Computed values

rhombohedral In<sub>4</sub>GaSb<sub>5</sub> (No. 160) by DFT (PBE) (remark: doubtful) → DOS within ~0.2 eV of E<sub>F</sub> 0.033 states/eV per atom